Calculated properties

rhombohedral Cr2Pd2C (R-3m, No. 166) by r²SCAN => DOS near E_F (about ±0.2 eV) 1.067 states/eV per atom
orthorhombic SrAgAl2Si(010) (Imm2, No. 44), slab thickness = 4.4 Å by HSE12s => DOS near E_F (about ±0.2 eV) 0.204 states/eV per atom
Y5AuTe4, (001) thin film, thickness t ≈ 9 Å (ordered-cell indices), Gd substitution at the outermost Y sites by HSE06 => DOS near E_F (about ±0.2 eV) 0.335 states/eV per atom, degree of spin polarisation around E_F -14.33 %, highest spin moment of any atom 7.240 μB
tetragonal YCo4Sn6(001) (I-42m, No. 121), slab thickness = 9.3 Å by PBEsol => DOS near E_F (about ±0.2 eV) 0.678 states/eV per atom
hexagonal FeCo4Pt(10-10) (P6/mmm, No. 191), slab thickness = 13.8 Å by BEEF-vdW => DOS near E_F (about ±0.2 eV) 0.881 states/eV per atom, degree of spin polarisation around E_F -67.03 %, highest spin moment of any atom 2.703 μB
orthorhombic WPt3(100) (Pmmn, No. 59), slab thickness = 9.1 Å by HSE06 => DOS near E_F (about ±0.2 eV) 0.523 states/eV per atom
orthorhombic Ni5GeAs2(001) (Immm, No. 71), slab thickness = 16.8 Å by PBEsol => DOS near E_F (about ±0.2 eV) 0.603 states/eV per atom
IrPtNi2Al4 (I4mm), (100) surface, 10.1 Å film by r²SCAN => DOS near E_F (about ±0.2 eV) 0.376 states/eV per atom